First-principles data

bare monoclinic HfO2(001), surface Hf atom (bonded to 5 O, and to N of the adsorbate; 0.6 Å below the adsorbate-free surface's top heavy atom; one of 2 alike) beside reacted Ta(NMe2)5 (split into C8H24N4Ta (on Hf and O) and C2H6N (on Hf)), coverage 0.95 per nm² by HSE06 ΔSCF on r²SCAN+rVV10 geometries (remark: its lab check passed, but had no case like this; the surface is metastable, as it has a lower form; includes a rearrangement of the slab; its calibration, in a metal, may not carry over; other products may be lower; less sure for a transition metal in a compound) -> EB(Hf 4f7/2) (adsorbate-free surface E_vac = 0, calibrated to one experimental line) 21.61 eV